Computed values

crystal & theory & result \\
\hline
expulsion of COF$_2$ from H$_2$FSi–OCF$_3$ & OrbMol (a learned potential, on PBE0 structures) & reaction barrier height ΔE‡ 1.287 eV; ΔE$_{rxn}$ -0.075 eV \\
a (10-12) grain boundary in Ru with O in hole 2 and O in hole 3, in a 2-fold cell & PET-MAD (a learned potential) & segregation energy per defect -0.882 eV; interfacial energy of the grain boundary -0.0842 J/m^2; excess volume per unit grain boundary area 0.546 Å \\
Σ7(123) grain boundary in Mo with P at interstitial site 1 and Cl substituted at the loose site & PET-MAD (a learned potential) & segregation energy per defect -1.64 eV; interfacial energy of the grain boundary -1.09 J/m^2; excess volume per unit grain boundary area 1.73 Å \\
a Σ27(115) grain boundary in Cu, second form, with C in hole 3 & PET-MAD (a learned potential) & segregation energy per defect -0.121 eV; interfacial energy of the grain boundary 0.683 J/m^2; excess volume per unit grain boundary area 0.490 Å \\
(10$\bar{1}$4) GB in Ru with S substituting for Ru at the site of small Voronoi volume & PET-MAD (a learned potential) & segregation energy per defect -1.37 eV; interfacial energy of the grain boundary 0.752 J/m^2; excess volume per unit grain boundary area 0.494 Å \\
COF$_2$ + F$_3$Si–OH exchange reaction & OrbMol (a learned potential, on PBE0 structures) & reaction barrier height ΔE‡ 1.449 eV; ΔE$_{rxn}$ -0.651 eV \\
O hopping along Ge(for Si⁰)-Si²⁺-CH2(for O) at a Si(001)/SiO2 interface, model A (entry 10: Si-Si 2.37 Å, Si-O-Si 138°) & PET-MAD (a learned potential) & reaction energy of the hop 1.02 eV; hopping barrier 3.69 eV \\
single Ca hop via Si⁰-Si²⁺-O (Si(001)/SiO$_2$ interface, model A, entry #20, r(Si-Si) = 2.36 Å, θ(Si-O-Si) = 139°, ε = +8.0%, q = +1) & PET-MAD (a learned potential) & reaction energy of the hop 0.716 eV; hopping barrier 0.885 eV \\